Calculated properties

Sr3GaN3 (space group P63/m), at a temperature of 600 K; r²SCAN; median MFP of heat-carrying phonons 22 nm; median group velocity vg of the heat carriers 2.8 km/s; κ-weighted median phonon relaxation time 6.9 ps
RuGa3 (space group P42/mnm), at 300 K; r²SCAN; median MFP of heat-carrying phonons 55 nm; median group velocity vg of the heat carriers 2.5 km/s; κ-weighted median phonon relaxation time 18 ps
CuIn2S4 (space group I-4), at a temperature of 300 K; r²SCAN; median MFP of heat-carrying phonons 51 nm; median group velocity vg of the heat carriers 1.9 km/s; κ-weighted median phonon relaxation time 24 ps
RbTaWO6 (space group Ima2), at a temperature of 300 K; r²SCAN; median MFP of heat-carrying phonons 3.7 nm; median group velocity vg of the heat carriers 2.3 km/s; κ-weighted median phonon relaxation time 1.5 ps